First-principles data

We ran r2SCAN meta-GGA on Ni$_{3}$Be on top of amorphous hafnium silicate (remark: a learned potential made the glass) and found that its vacuum WF of the gate electrode with the dielectric removed is 4.409 eV and its unrelaxed W$_{ad}$ is 1.359 J m⁻².
When crystalline Zr$_{3}$Tl on top of amorphous zirconia is calculated with r2SCAN meta-GGA (remark: a learned potential made the glass), the vacuum WF of the gate electrode with the dielectric removed is 3.555 eV and the unrelaxed W$_{ad}$ is 4.181 J m⁻².
We ran r2SCAN meta-GGA on crystalline Pt$_{3}$W on top of amorphous alumina, with 7 O/nm² at the interface (remark: a learned potential made the glass) and found that its vacuum WF of the gate electrode with the dielectric removed is 6.362 eV and its unrelaxed W$_{ad}$ is 2.589 J m⁻².
When crystalline VN on amorphous ZrO2 with 4.5 O/nm² between them is calculated with r2SCAN meta-GGA (remark: a learned potential made the glass), the vacuum WF of the gate electrode with the dielectric removed is 6.056 eV.
When crystalline copper on top of amorphous zirconia, with 4.5 O/nm² at the interface is calculated with r2SCAN meta-GGA (remark: a learned potential made the glass), the vacuum WF of the gate electrode with the dielectric removed is 6.058 eV and the unrelaxed W$_{ad}$ is 2.781 J m⁻².
We ran r2SCAN meta-GGA on crystalline Zr$_{3}$NbN$_{4}$ on top of amorphous alumina (remark: a learned potential made the glass) and found that its vacuum WF of the gate electrode with the dielectric removed is 2.336 eV and its unrelaxed W$_{ad}$ is 1.524 J m⁻².
When MoSi3 on amorphous Al2O3 is calculated with r2SCAN meta-GGA (remark: a learned potential made the glass), the vacuum WF of the gate electrode with the dielectric removed is 4.767 eV and the unrelaxed W$_{ad}$ is 1.329 J m⁻².
When largely disordered PbTi on top of amorphous alumina, with 4.5 O/nm² at the interface is calculated with r2SCAN meta-GGA (remark: a learned potential made the glass), the vacuum WF of the gate electrode with the dielectric removed is 4.075 eV.
When crystalline HfWC$_{2}$ on top of amorphous alumina, with 7 O/nm² at the interface is calculated with r2SCAN meta-GGA (remark: a learned potential made the glass), the vacuum WF of the gate electrode with the dielectric removed is 4.884 eV.
We ran r2SCAN meta-GGA on crystalline AlTi on top of amorphous zirconia, with 2 O/nm² at the interface (remark: a learned potential made the glass) and found that its vacuum WF of the gate electrode with the dielectric removed is 4.099 eV and its unrelaxed W$_{ad}$ is 3.187 J m⁻².
We ran r2SCAN meta-GGA on crystalline CuIr on top of amorphous hafnium oxide (remark: a learned potential made the glass) and found that its vacuum WF of the gate electrode with the dielectric removed is 5.289 eV and its unrelaxed W$_{ad}$ is 1.345 J m⁻².
We ran r2SCAN meta-GGA on crystalline HfNbN$_{2}$ on top of amorphous hafnium silicate, with 2 O/nm² at the interface (remark: a learned potential made the glass) and found that its vacuum WF of the gate electrode with the dielectric removed is 4.713 eV and its unrelaxed W$_{ad}$ is 2.774 J m⁻².
When AlCd on amorphous Al2O3 is calculated with r2SCAN meta-GGA (remark: a learned potential made the glass), the vacuum WF of the gate electrode with the dielectric removed is 4.058 eV and the unrelaxed W$_{ad}$ is 1.132 J m⁻².
We ran r2SCAN meta-GGA on crystalline IrTi on top of amorphous alumina, with 2 O/nm² at the interface (remark: a learned potential made the glass) and found that its vacuum WF of the gate electrode with the dielectric removed is 3.935 eV and its unrelaxed W$_{ad}$ is 3.768 J m⁻².
We ran r2SCAN meta-GGA on largely disordered Sc$_{3}$Cd on top of amorphous zirconia, with 2 O/nm² at the interface (remark: a learned potential made the glass) and found that its vacuum WF of the gate electrode with the dielectric removed is 3.268 eV and its unrelaxed W$_{ad}$ is 4.398 J m⁻².
We ran r2SCAN meta-GGA on crystalline Al3Mo on amorphous Al2O3 with 7 O/nm² between them (remark: a learned potential made the glass) and found that its vacuum WF of the gate electrode with the dielectric removed is 4.279 eV and its unrelaxed W$_{ad}$ is 2.045 J m⁻².
We ran r2SCAN meta-GGA on largely disordered Zn3Ir on amorphous Al2O3 with 4.5 O/nm² between them (remark: a learned potential made the glass) and found that its vacuum WF of the gate electrode with the dielectric removed is 5.015 eV.
When largely disordered Zr$_{3}$Lu on top of amorphous zirconia, with 7 O/nm² at the interface is calculated with r2SCAN meta-GGA (remark: a learned potential made the glass), the vacuum WF of the gate electrode with the dielectric removed is 3.351 eV.
When largely disordered Y$_{3}$Mo on top of amorphous hafnium silicate, with 4.5 O/nm² at the interface is calculated with r2SCAN meta-GGA (remark: a learned potential made the glass), the vacuum WF of the gate electrode with the dielectric removed is 2.858 eV.
When crystalline Nb$_{3}$TiC$_{4}$ on top of amorphous hafnium oxide is calculated with r2SCAN meta-GGA (remark: a learned potential made the glass), the vacuum WF of the gate electrode with the dielectric removed is 3.550 eV and the unrelaxed W$_{ad}$ is 1.654 J m⁻².
We ran r2SCAN meta-GGA on Co$_{3}$Pt on top of amorphous zirconia (remark: a learned potential made the glass) and found that its vacuum WF of the gate electrode with the dielectric removed is 4.524 eV and its unrelaxed W$_{ad}$ is 1.760 J m⁻².
We ran r2SCAN meta-GGA on crystalline Zr3MoN4 on amorphous ZrO2 with 4.5 O/nm² between them (remark: a learned potential made the glass) and found that its vacuum WF of the gate electrode with the dielectric removed is 5.869 eV.
We ran r2SCAN meta-GGA on crystalline Ta$_{3}$Ag on top of amorphous alumina, with 7 O/nm² at the interface (remark: a learned potential made the glass) and found that its vacuum WF of the gate electrode with the dielectric removed is 4.599 eV and its unrelaxed W$_{ad}$ is 1.922 J m⁻².
When W$_{3}$Ti on top of amorphous hafnium silicate is calculated with r2SCAN meta-GGA (remark: a learned potential made the glass), the vacuum WF of the gate electrode with the dielectric removed is 3.654 eV and the unrelaxed W$_{ad}$ is 2.408 J m⁻².